DFT results

formula & case & theory & deformation energy of the sheet [eV] \\
\hline
one Pb atom on free-standing pristine monolayer 1T-PtS2 & at the transition state for passing through & r2SCAN+rVV10 & 7.14 \\